FeCr2O4 (iron(II) chromite) (space group I4_1/amd, tetragonal) (start: r²SCAN) was studied in DFT (r²SCAN), where its E_g (r2SCAN starting point of G0W0) equals 0.63 eV.
VSbO4 (vanadium antimonate) (space group I4_1md, tetragonal) (start: r²SCAN) was studied in DFT (r²SCAN), where its E_g (r2SCAN starting point of G0W0) equals 0.17 eV.